DFT results

- LiTmSiO4 (Pnma): DFT-r2SCAN m*_DOS (electrons) 0.53 m₀, effective conduction band density of states (300 K) 9.7e+18 cm^-3, energy separation between the two lowest conduction bands 0.88 eV, effective hole mass 3.7 m₀, hole DOS effective mass 8.9 m₀, Nv at room temperature 6.6e+20 cm^-3
- Cs3MnCl6 (I4/mmm): r2SCAN+U+rVV10 m*_DOS (electrons) 2.9 m₀, effective conduction band density of states (300 K) 1.3e+20 cm^-3, gap to the next-higher conduction band in the same spin channel 2.15 eV, effective hole mass 2.0 m₀, hole DOS effective mass 6.1 m₀, Nv at room temperature 3.8e+20 cm^-3